First-principles data

monoclinic Pb2Rb2Te3 [C2/c, #15]
functional: r2SCAN+rVV10
bulk elastic modulus: 22 GPa

Sc4Mg3 [I4/mmm]
functional: r2SCAN+rVV10
bulk elastic modulus: 51 GPa